the reaction Si3H8* → SiH3SiH2* + SiH3* on Si-terminated NbSi2(10-12) precovered with 3.9 N(CH3)2 per nm², 1.53 nm² cell / r2SCAN+rVV10//rev-vdW-DF2 (remark: the same calculation in rev-vdW-DF2 missed its lab check on clean surfaces' barriers; the surface itself rearranges; the layer rearranges into a higher form than its reference, and a lower one may exist; only an estimate, as no saddle converged; it binds differently on the clean surface; the clean surface's value is doubtful) / energy of the transition state less that on the clean surface, both relative to the gas: 1.65 eV
the reaction Mo((CH3)3CN)2Cl2* + Al* → Mo((CH3)3CN)2Cl* + AlCl* on Mo(110) precovered with 14.3 Al per nm², 1.75 nm² cell / optB88-vdW//rev-vdW-DF2 (remark: the same calculation in rev-vdW-DF2 missed its lab check on clean surfaces' barriers; the clean surface was searched harder than the layer; the clean surface's cell may differ in width; the clean surface's value is doubtful) / energy of the transition state less that on the clean surface, both relative to the gas: 3.06 eV
SiH₃CH₃* → CH₃* + SiH₃* on Ta-precovered, Si-terminated TaSi₂(101̄2) (17.7 Ta/nm²), A = 1.53 nm² / r2SCAN+rVV10//rev-vdW-DF2 (remark: the same calculation in rev-vdW-DF2 missed its lab check on clean surfaces' barriers; the layer has a lower arrangement that the search missed; the barrier may be too high, as the path starts above the reactants' lowest state; the clean surface's value is doubtful) / energy of the transition state less that on the clean surface, both relative to the gas: -2.72 eV
reaction Ru(CH2CHCHCH2)(PhEt)* → Ru(CH2CHCCH2)(PhEt)* + H* on Ru(10-15) precovered with 5.9 CO per nm², 1.69 nm² cell, PhEt: ethylbenzene / optB88-vdW//rev-vdW-DF2 (remark: the same calculation in rev-vdW-DF2 missed its lab check on clean surfaces' barriers) / energy of the transition state less that on the clean surface, both relative to the gas: 0.42 eV
surface reaction (CH₃)₃CNH₂(ads) → CH₃C(CH₂)(CH₃)NH₂(ads) + H(ads) on Cp-covered Ir(111) (1.9 Cp nm⁻²), A = 1.61 nm² / optB88-vdW//rev-vdW-DF2 (remark: the same calculation in rev-vdW-DF2 missed its lab check on clean surfaces' barriers; the layer has a lower arrangement that the search missed; the clean surface's cell may differ in width) / energy of the transition state less that on the clean surface, both relative to the gas: 0.44 eV
Si₃H₈* dissociation to SiH₃SiH₂SiH₂* + H* on the Co/Si termination of CoSi(100), Cp-precovered at 1.9 nm⁻², A = 1.56 nm² / optB88-vdW//rev-vdW-DF2 (remark: the same calculation in rev-vdW-DF2 missed its lab check on clean surfaces' barriers; the clean surface's cell may differ in width; the clean surface's value is doubtful) / energy of the transition state less that on the clean surface, both relative to the gas: 0.41 eV
Ti(N(CH₃)₂)4* -> Ti(N(CH₃)₂)3* + N(CH₃)₂* on Si-terminated C54-TiSi₂(111) with 13.2×10¹⁴ H cm⁻² preadsorbed, A = 1.82 nm² / rev-vdW-DF2 (remark: this method missed its lab check on clean surfaces' barriers; the layer has a lower arrangement that the search missed; the surface itself rearranges; counts from the reactant's rearranged layer; the top may be too high, as its layer is in a higher form than the reactant's; the search may have missed a lower arrangement of the layer; may include a further rebuilding of the surface) / energy of the transition state less that on the clean surface, both relative to the gas: 1.25 eV
the reaction Al(C2H5)3* → Al(C2H5)2* + C2H5* on Al-terminated θ-CuAl2(001) precovered with 2.2 Me-amd per nm², 1.83 nm² cell, Me-amd: N,N'-dimethylacetamidinate / optB88-vdW//rev-vdW-DF2 (remark: the same calculation in rev-vdW-DF2 missed its lab check on clean surfaces' barriers; the layer has a lower arrangement that the search missed; the barrier may be too high, as the path starts above the reactants' lowest state; the saddle has no imaginary mode on a rigid slab; the layer rearranges into a higher form than its reference, and a lower one may exist; the clean surface's cell may differ in width) / energy of the transition state less that on the clean surface, both relative to the gas: 0.25 eV
reaction Ni(EtCp)2* → Ni(EtCp)* + (EtCp)* on Al/Ni-terminated NiAl(110) precovered with 4.9 C2H5 per nm², A = 1.64 nm² / optB88-vdW//rev-vdW-DF2 (remark: the same calculation in rev-vdW-DF2 missed its lab check on clean surfaces' barriers; only an estimate, as no saddle converged; the clean surface's value is doubtful) / energy of the transition state less that on the clean surface, both relative to the gas: 1.00 eV
reaction Rh(EtCp)(cod)* → Rh(cod)* + (EtCp)* on Rh(211) precovered with 1.1 (EtCp) per nm², 1.78 nm² cell, cod: 1,5-cyclooctadiene / rev-vdW-DF2 (remark: this method missed its lab check on clean surfaces' barriers; the clean surface was searched harder than the layer) / energy of the transition state less that on the clean surface, both relative to the gas: 0.34 eV
reaction Al(CH3)3* → Al(CH3)2* + CH3* on Al-terminated γ-TiAl(110) precovered with 17.5 F per nm², A = 1.37 nm² / RPBE//rev-vdW-DF2 (remark: the layer has a lower arrangement that the search missed; the barrier may be too high, as the path starts above the reactants' lowest state; the surface itself rearranges; the search may have missed a lower arrangement of the layer; may include a further rebuilding of the surface; it binds differently on the clean surface) / energy of the transition state less that on the clean surface, both relative to the gas: 0.78 eV
surface reaction H₂* + Cl* ⟶ HCl* + H* over mixed Ni–Si-terminated NiSi(111) with 6.9 nm⁻² of preadsorbed Cl, A = 1.16 nm² / optB88-vdW//rev-vdW-DF2 (remark: the same calculation in rev-vdW-DF2 missed its lab check on clean surfaces' barriers) / energy of the transition state less that on the clean surface, both relative to the gas: 0.55 eV
reaction Ru(chd)(CO)3* → Ru(cyclo[CH2CHCHCHCHCH])(CO)3* + H* on Al-terminated RuAl(100) precovered with 16.1 H per nm², 1.61 nm² cell, chd: 1,3-cyclohexadiene / optB88-vdW//rev-vdW-DF2 (remark: the same calculation in rev-vdW-DF2 missed its lab check on clean surfaces' barriers; it binds differently on the clean surface) / energy of the transition state less that on the clean surface, both relative to the gas: -0.31 eV
reaction SiH3CH3* → SiH2CH3* + H* on Si-terminated IrSi(011) (axes b < a < c) precovered with 2.5 CH2CHCH2 per nm², A = 1.57 nm² / RPBE//rev-vdW-DF2 (remark: the clean surface's value is doubtful) / energy of the transition state less that on the clean surface, both relative to the gas: 0.80 eV
reaction Rh(PF3)* → Rh* + PF3* on Si-terminated MnP-type RhSi(011) (axes b < a < c) precovered with 15.2 Si per nm², A = 1.58 nm² / rev-vdW-DF2 (remark: this method missed its lab check on clean surfaces' barriers; the surface itself rearranges; only an estimate, as no saddle converged; it binds differently on the clean surface) / energy of the transition state less that on the clean surface, both relative to the gas: -1.05 eV
H₂* → 2 H* on aluminum-terminated Al₃Ta(110) precovered with 2.9 iodine atoms per square nanometre, A = 1.4 nm² / rev-vdW-DF2 (remark: this method missed its lab check on clean surfaces' barriers; the saddle is mainly another motion than the bond's breaking; it binds differently on the clean surface) / energy of the transition state less that on the clean surface, both relative to the gas: -0.29 eV
reaction H2O* + O* → 2 OH* on Al/Rh-terminated RhAl(110) precovered with 6.9 Al(CH3) per nm², A = 1.01 nm² / optB88-vdW//rev-vdW-DF2 (remark: the same calculation in rev-vdW-DF2 missed its lab check on clean surfaces' barriers; the surface itself rearranges; the layer rearranges into a higher form than its reference, and a lower one may exist; it binds differently on the clean surface) / energy of the transition state less that on the clean surface, both relative to the gas: 1.80 eV
reaction RuCl₂* → RuCl* + Cl* on Ru/Si-terminated CsCl-type RuSi(110) precovered with 14.4 Si per nm², A = 0.97 nm² / r2SCAN+rVV10//rev-vdW-DF2 (remark: the same calculation in rev-vdW-DF2 missed its lab check on clean surfaces' barriers; the saddle has no imaginary mode on a rigid slab; a lower path, on which other bonds change too, may exist) / energy of the transition state less that on the clean surface, both relative to the gas: -1.06 eV
the reaction SiH2I2* → SiHI2* + H* on Si-terminated tetragonal WSi2(112) precovered with 4.8 CH3 per nm², 1.24 nm² cell / RPBE//rev-vdW-DF2 (remark: the surface itself rearranges; the layer rearranges into a higher form than its reference, and a lower one may exist; it binds differently on the clean surface) / energy of the transition state less that on the clean surface, both relative to the gas: 1.81 eV
SiCl₂* → SiCl* + Cl* on C-precovered, Si-terminated Mo₃Si(110) (8.9 C/nm²), A = 1.35 nm² / RPBE//rev-vdW-DF2 (remark: the saddle has no imaginary mode on a rigid slab; the surface itself rearranges; may include a further rebuilding of the surface) / energy of the transition state less that on the clean surface, both relative to the gas: 0.60 eV
the reaction MoBr4* → MoBr3* + Br* on Si-terminated tetragonal MoSi2(112) precovered with 8.1 Cl per nm², 1.24 nm² cell / r2SCAN+rVV10//rev-vdW-DF2 (remark: the same calculation in rev-vdW-DF2 missed its lab check on clean surfaces' barriers; the layer has a lower arrangement that the search missed; the saddle has no imaginary mode on a rigid slab; the surface itself rearranges; the layer rearranges into a higher form than its reference, and a lower one may exist; may include a further rebuilding of the surface; it binds differently on the clean surface) / energy of the transition state less that on the clean surface, both relative to the gas: 4.07 eV
SiH₃Cl* → SiH₂Cl* + H* on Ni-precovered, Si-terminated NiSi₂(111) (15.6 Ni/nm²), A = 1.15 nm² / optB88-vdW//rev-vdW-DF2 (remark: the same calculation in rev-vdW-DF2 missed its lab check on clean surfaces' barriers; it binds differently on the clean surface) / energy of the transition state less that on the clean surface, both relative to the gas: -1.65 eV
dissociation of adsorbed SiH₃Cl into adsorbed SiH₂Cl and adsorbed H on the Si-terminated (011) surface of PtSi (b < a < c setting) precovered with 5.1 F per nm², A = 1.58 nm² / optB88-vdW//rev-vdW-DF2 (remark: the same calculation in rev-vdW-DF2 missed its lab check on clean surfaces' barriers; it binds differently on the clean surface; the top lies below the separated reactants or products) / energy of the transition state less that on the clean surface, both relative to the gas: 0.09 eV